First-principles data

Ba2Ir3RhSb4 in P-4m2 by r2SCAN => shortest Ir–Sb distance 2.66 Å, shortest Rh–Sb distance 2.69 Å, shortest Ba–Sb distance 3.53 Å
Ni2O4Zn in I41/amd by r2SCAN+U => bandgap pressure coefficient αP 0.7 meV/GPa, computed bandgap volume deformation potential αV -0.13 eV, computed change in the smallest direct energy gap per unit volumetric strain -0.42 eV, log-log slope of magnetic moment versus volume 1.06, B 182 GPa
HRbSe3Si in C2/m by r2SCAN+rVV10 => effective mass of electrons at an angle of 8° to the crystallographic a axis 0.32 mₑ, electron effective mass along the b axis 0.49 mₑ, me* (8° from c*) 1.9 mₑ
C6N6O3 in P21 by r2SCAN+rVV10 => hole mass 12° off the bc-plane normal 4.2 mₑ, hole effective mass at 12° from the c axis 6.6 mₑ
Be2Cl8NpTl in R-3 by HSE06 => computed E_gap 3.8 eV
C11H9NO4 in P21 by r2SCAN+rVV10 => average Bader charge of C 0.44 e, average Bader charge of H 0.14 e, average Bader charge of O -1.22 e, average Bader charge of N -1.26 e
ThNi in Pnma by r2SCAN => C11 101 GPa, C12 71.9 GPa, C13 67.1 GPa, C22 117 GPa, C23 78.6 GPa, C33 100 GPa
KC3O5N4H in P-1 by r2SCAN shifted to the HSE06 gap => n(589 nm) at 27° from c 1.57, n (λ = 589 nm, E at 39° to b) 1.91, refractive index at 589 nm in a direction 52° from the a axis 2.00
Co5MgTi4 in P4/mmm by r2SCAN => bulk modulus K 129 GPa
Ga2PdSc4Zn in R-3m by r2SCAN => absolute value of eQV_zz/h at the zinc nucleus 1.81 MHz, Zn NQR frequency ν_NQR (highest line) 0.544 MHz, Vzz at the Ga nucleus -0.26 ×10²¹ V/m², asymmetry parameter of the electric field gradient at Ga 0.00, absolute value of eQV_zz/h at the gallium nucleus 1.09 MHz, Ga NQR frequency ν_NQR (highest line) 0.545 MHz
K4BeBi2 in R-3m by r2SCAN+rVV10 => electron effective mass 0.24 mₑ
BaYMnTe4 in P21/m by HSE06 => computed smallest direct band-gap energy Eg,dir 0.58 eV
In2GaAlTe4 in C2 by r2SCAN+rVV10 shifted to the HSE06 gap => static refractive index n(0) 3.75, optical permittivity ε_opt 14.1, index of refraction at 589 nm 3.89, static electronic birefringence 1.061, birefringence at 589 nm 0.448, lowest photon energy with direct absorption coefficient α_dir ≥ 1 μm⁻¹ 0.95 eV
As2GeNi7 in I4/mmm by r2SCAN => bulk modulus K 184 GPa
Hf3ZrRu2 in P4/mmm by r2SCAN => bulk modulus K 150 GPa
AgIn5Y6 in Cmmm by r2SCAN => G 27.4 GPa, tensile modulus 72.0 GPa, Poisson ratio (ν) 0.31, volumetric mass density 6.43 g/cm³, B 64.1 GPa, universal anisotropic index 3.3
As2SrZr in R-3m by r2SCAN+rVV10 => formation energy from the elements -1.4 eV atom⁻¹
AsSe2Sn4Te in P2/m by r2SCAN+rVV10 => C44 42.1 GPa, C55 39.8 GPa, C66 28.8 GPa, C15 -16.8 GPa, C25 18.1 GPa, C35 -0.2 GPa
ScSn2Zn2 in Cmcm, 119Sn Mössbauer spectrum by r2SCAN => ⟨δ⟩ relative to CaSnO3 or SnO2 2.15 mm/s
La2ZrN2Se2 in I4/mmm by r2SCAN shifted to the HSE06 gap => static refractive index n(0) 2.86, optical permittivity ε_opt 8.17, index of refraction at 589 nm 3.11, static electronic birefringence 0.024, birefringence at 589 nm 0.153, lowest photon energy with direct absorption coefficient α_dir ≥ 1 μm⁻¹ 1.61 eV
GeNa2NpTe4 in P2/m by r2SCAN+rVV10 => n(Np 6d) per atom summed over filled states 2.4, n(Np 5f) per atom summed over filled states 4.0, normalized first moment of the occupied Np 5f projected density of states about the VBM -1.24 eV, n(Ge 4s) per atom summed over filled states 1.9, normalized first moment of the occupied Ge 4s projected density of states about the VBM -6.69 eV, n(Ge 4p) per atom summed over filled states 2.0
CPTa3 in Cmcm by r2SCAN => Ta 5d partial density of states at the Fermi level per eV per Ta atom 0.64, C 2p partial density of states at the Fermi level per eV per C atom 0.14, P 3p partial density of states at the Fermi level per eV per P atom 0.12
FeHfIrZr in F-43m by r2SCAN => ħω_p 3.93 eV, r.m.s. Fermi speed 5.05 ×10⁵ m/s, ρλ 16.8 ×10⁻¹⁶ Ω m², transport spin polarisation 73 %
Na2Sn3Cl8 in C2/m by r2SCAN+rVV10 => mh at 11° to [100] 1.8 mₑ, b-axis hole mass mh,b 6.5 mₑ, hole effective mass at 11° from the normal to the ab plane 20 mₑ